Task: estimate the r²SCAN result for NaNbO₂ [P-6m2, #187].
Answer: formation energy -2.45 eV atom⁻¹